Q: What does PBEsol (partly with r²SCAN force constants) + T-matrix and Boltzmann transport give for interstitial Mn in 4H-SiC (4H polytype, charge +1, no free-carrier scattering, 1e20 defects/cm³) (remark: the same calculation in r2SCAN missed its lab check on dopants that give free carriers; the defect's scattering is probably a little low)?
A: The average rate of phonon scattering by defects at 2 THz is 0.38 ns⁻¹, the average rate of phonon scattering by defects at 3 THz is 2.1 ns⁻¹, the average rate of phonon scattering by defects at 4 THz is 7.3 ns⁻¹, the average rate of phonon scattering by defects at 6 THz is 46 ns⁻¹, the average rate of phonon scattering by defects at 8 THz is 120 ns⁻¹ and the average rate of phonon scattering by defects at 12 THz is 110 ns⁻¹.